Calculated properties

crystal  case  method  Cr–N(ring) Wiberg bond index  smallest Cr–O(water) Wiberg bond index (WBI)  highest Wiberg bond index (WBI) between Cr and a coordinated water molecule
triply charged cation [Cr(C$_{3}$H$_{4}$N$_{2}$)(H$_{2}$O)$_{5}$]³⁺ in water  octahedral, quartet, ligand bound by 1 ring N, protonated at ring N; ligand, in any protonation state: pyrazole  ωB97M-V/SMD//B3LYP-D4 with no outer waters  0.46  0.32  0.36